Simulation summary

Compound & Space group & System & Theory & Remark & Result \\
\hline
alpha-Al2O3 & #167 & Si-H pair (Si_Al–H_i), spin magnetic moments of 1 and 0 μB in charge states -1 and -2, respectively, metastable in charge state -2 & DD-r²SCAN + one-dimensional multiphonon theory with HSE06 coupling & such values missed their lab check badly, and real capture can be far faster & direct nonradiative multiphonon electron capture cross section at T = 300 K, initial charge state -1 4.8e-16 cm² \\
monoclinic indium gallium zinc oxide InGaZnO4 & #10 & Hf-O pair (Hf_In–O_i), cation-ordered model, 6-fold O-coordinated In site, mean neighbour distance 2.19 Å, spin moment 1 μB at charge 0 and 0 μB at charge -1 & DD-r²SCAN + one-dimensional multiphonon theory with HSE06 coupling & one charge is never the lowest (negative U); other routes probably dominate; such values missed their lab check badly, and real capture can be far faster & direct nonradiative multiphonon electron capture cross section at T = 300 K, initial charge state 0 2.3e-18 cm²; direct multiphonon-emission cross section for valence-band hole capture at 300 K, q = -1 1.2e-20 cm² \\
monoclinic HfO2 & #14 & vacancy-H pair (V_Hf–H_i), μ_tot(q = 0) = 1 μB, μ_tot(q = -1) = 0 μB & HSE06 + one-dimensional multiphonon theory & the host also self-traps holes; from an extrapolated curve; near or past the s-wave limit, so it only shows fast capture; such values missed their lab check badly, and real capture can be far faster & direct multiphonon-emission cross section for valence-band hole capture at 300 K, q = -1 3.5e-13 cm²; direct multiphonon-emission cross section for valence-band hole capture at 150 K, q = -1 5.9e-13 cm²; direct multiphonon-emission cross section for valence-band hole capture at 450 K, q = -1 2.5e-13 cm²; Cp (300 K, direct multiphonon capture, defect charge q = -1 before capture) 2.3e-06 cm³/s; local Arrhenius activation energy of the cross-section for capturing a hole at charge -1, near 300 K -0.02 eV \\
β-Si3N4 & P63/m & C on Si's site next to Hf on Si's site, net spin 1 μB at charge -1 and 0 μB at charge -2 & DD-r²SCAN + one-dimensional multiphonon theory with HSE06 coupling & it has rearranged away from the named sites; the carrier changes its orbital on the way; one vibration describes it poorly; such values missed their lab check badly, and real capture can be far faster & direct nonradiative multiphonon electron capture cross section at T = 300 K, initial charge state -1 8.3e-18 cm² \\